First-principles data

We ran HSE06 on a neutral missing Cu atom (site 1 of 4) in Cu7Pt3 (space group P-1) (Pt-rich limit, 30-atom supercell) (remark: doubtful: it includes the strain energy of another functional's geometry) and found that its defect formation energy is 1.15 eV. We ran rVV10 on neutral antisite S on the Mo sublattice (next to 6 S) in Re2Mo3S7Te3 (space group Cm) (30-atom supercell, referenced to the pure elements) and found that its defect formation energy is 5.13 eV. We ran PET-OMAD-S (machine-learned potential) on a neutral Zn-on-Pt antisite in Sc4PtZn2Ga (space group R-3m) (32-atom cell, from the pure elements) and found that its defect formation energy is 1.80 eV. When neutral antisite Sn on the Pb sublattice in SnPb2S2Te (space group P-3m1) (24-atom supercell, referenced to the pure elements) is calculated with PBEsol, the defect formation energy is 0.09 eV.